Simulation summary

r2SCAN predicts that rhombohedral Al3MnZn2S8 (R-3m) has an average QTAIM atomic volume of Zn of 13.3 Å^3, an average QTAIM atomic volume of Mn of 10.0 Å^3, an average QTAIM atomic volume of Al of 4.6 Å^3 and an average QTAIM atomic volume of S of 25.3 Å^3.
r²SCAN+rVV10 predicts that tetragonal CdTl2SiS4 (I-42m) has an average QTAIM atomic volume of Tl of 26.5 Å^3, an average QTAIM atomic volume of Cd of 19.3 Å^3, an average QTAIM atomic volume of Si of 5.9 Å^3 and an average QTAIM atomic volume of S of 28.6 Å^3.
r2SCAN predicts that cubic ZnAgCuMg (F-43m) has an average QTAIM atomic volume of Mg of 5.6 Å^3, an average QTAIM atomic volume of Cu of 17.8 Å^3, an average QTAIM atomic volume of Ag of 21.9 Å^3 and an average QTAIM atomic volume of Zn of 15.2 Å^3.
r²SCAN+rVV10 predicts that cubic Ca4As2Se (Fd-3m) has an average QTAIM atomic volume of Ca of 16.7 Å^3, an average QTAIM atomic volume of As of 50.2 Å^3 and an average QTAIM atomic volume of Se of 59.9 Å^3.
r2SCAN predicts that La3Y2Sc (Cmmm) has an average QTAIM atomic volume of La of 34.5 Å^3, an average QTAIM atomic volume of Y of 33.3 Å^3 and an average QTAIM atomic volume of Sc of 35.4 Å^3.
r2SCAN predicts that tetragonal In2AgNi2 (P4/mbm) has an average QTAIM atomic volume of Ni of 13.7 Å^3, an average QTAIM atomic volume of Ag of 18.6 Å^3 and an average QTAIM atomic volume of In of 16.9 Å^3.
r2SCAN gives monoclinic In2TlLi3O6 (C2/m) an average QTAIM atomic volume of Li of 3.4 Å^3, an average QTAIM atomic volume of Tl of 15.1 Å^3, an average QTAIM atomic volume of In of 11.4 Å^3 and an average QTAIM atomic volume of O of 14.5 Å^3.
r2SCAN gives rhombohedral BaSiF (R-3m) an average QTAIM atomic volume of Ba of 25.9 Å^3, an average QTAIM atomic volume of Si of 27.0 Å^3 and an average QTAIM atomic volume of F of 15.9 Å^3.
r²SCAN+rVV10 predicts that orthorhombic ordered CsK0.5Na0.5Te (Ibam) has an average QTAIM atomic volume of Cs of 44.1 Å^3, an average QTAIM atomic volume of K of 22.8 Å^3, an average QTAIM atomic volume of Na of 11.2 Å^3 and an average QTAIM atomic volume of Te of 65.6 Å^3.
r²SCAN+U gives BaSrNi4V4O16 (I-4c2) an average QTAIM atomic volume of Ba of 22.2 Å^3, an average QTAIM atomic volume of Sr of 17.1 Å^3, an average QTAIM atomic volume of Ni of 8.6 Å^3, an average QTAIM atomic volume of V of 7.4 Å^3 and an average QTAIM atomic volume of O of 13.2 Å^3.
r²SCAN+rVV10 gives tetragonal La5GeTe4 (I4/m) an average QTAIM atomic volume of La of 24.6 Å^3, an average QTAIM atomic volume of Ge of 38.9 Å^3 and an average QTAIM atomic volume of Te of 42.5 Å^3.
r²SCAN+rVV10 predicts that rhombohedral Bi2HfCa (R-3m) has an average QTAIM atomic volume of Ca of 15.0 Å^3, an average QTAIM atomic volume of Hf of 17.2 Å^3 and an average QTAIM atomic volume of Bi of 42.4 Å^3.
r2SCAN gives ussingite (Na2AlSi3O9H) an average QTAIM atomic volume of Na of 9.1 Å^3, an average QTAIM atomic volume of Al of 3.5 Å^3, an average QTAIM atomic volume of H of 1.3 Å^3, an average QTAIM atomic volume of Si of 2.8 Å^3 and an average QTAIM atomic volume of O of 18.2 Å^3.
r2SCAN predicts that rhombohedral SnIn2SrO6 (R3) has an average QTAIM atomic volume of Sr of 16.2 Å^3, an average QTAIM atomic volume of In of 12.2 Å^3, an average QTAIM atomic volume of Sn of 10.7 Å^3 and an average QTAIM atomic volume of O of 14.1 Å^3.
r2SCAN gives tetragonal MoTa3 (P4/nmm) an average QTAIM atomic volume of Ta of 17.1 Å^3 and an average QTAIM atomic volume of Mo of 17.9 Å^3.
r²SCAN+rVV10 gives MnTi2S6 (C2/m) an average QTAIM atomic volume of Mn of 8.9 Å^3, an average QTAIM atomic volume of Ti of 8.6 Å^3 and an average QTAIM atomic volume of S of 24.8 Å^3.
r2SCAN predicts that tetragonal Cr2CaSr4O6S2 (P-4m2) has an average QTAIM atomic volume of Sr of 16.6 Å^3, an average QTAIM atomic volume of Ca of 15.3 Å^3, an average QTAIM atomic volume of Cr of 8.4 Å^3, an average QTAIM atomic volume of O of 13.6 Å^3 and an average QTAIM atomic volume of S of 35.4 Å^3.
r2SCAN predicts that monoclinic Bi2Sr4O9 (P2_1/c) has an average QTAIM atomic volume of Sr of 16.7 Å^3, an average QTAIM atomic volume of Bi of 12.9 Å^3 and an average QTAIM atomic volume of O of 15.4 Å^3.
r²SCAN+rVV10 predicts that tetragonal SnYOSe2 (P4/nmm) has an average QTAIM atomic volume of Y of 13.5 Å^3, an average QTAIM atomic volume of Sn of 21.1 Å^3, an average QTAIM atomic volume of O of 12.4 Å^3 and an average QTAIM atomic volume of Se of 32.0 Å^3.
r2SCAN predicts that monoclinic ordered Mg0.5Zn1.5Pd (C2/m) has an average QTAIM atomic volume of Mg of 5.5 Å^3, an average QTAIM atomic volume of Pd of 20.9 Å^3 and an average QTAIM atomic volume of Zn of 13.5 Å^3.
r2SCAN predicts that tetragonal MgLaSi2 (I4_1/amd) has an average QTAIM atomic volume of La of 23.1 Å^3, an average QTAIM atomic volume of Mg of 8.7 Å^3 and an average QTAIM atomic volume of Si of 27.4 Å^3.
r2SCAN gives rutile niobium dioxide (P4_2/mnm) an average QTAIM atomic volume of Nb of 10.1 Å^3.
r²SCAN+rVV10 gives cubic H3OSbF6 (I2_13) an average QTAIM atomic volume of Sb of 8.2 Å^3, an average QTAIM atomic volume of O of 16.8 Å^3, an average QTAIM atomic volume of H of 1.3 Å^3 and an average QTAIM atomic volume of F of 15.5 Å^3.
r²SCAN+rVV10 predicts that trigonal LaSrCsBr6 (P-31c) has an average QTAIM atomic volume of Cs of 40.8 Å^3, an average QTAIM atomic volume of Sr of 19.6 Å^3, an average QTAIM atomic volume of La of 21.9 Å^3 and an average QTAIM atomic volume of Br of 46.1 Å^3.